With optB86b-vdW, we obtain for a sheet of TaS2 a work function of 6.06 eV.